DFT results

- an adlayer of atomic C on Si/Ti-terminated C54-TiSi2(131) (axes a < b < c), 1.11 nm² cell: optB88-vdW//rev-vdW-DF2 (remark: not checked against measurements; the surface itself rearranges; lies above a mixture of thinner and denser layers in rev-vdW-DF2; may be far too high, as forms that rebuild the surface were set aside) E_form per adsorbate (mean, 9.0 nm⁻², reference states CH4(g), H2(g)) 1.87 eV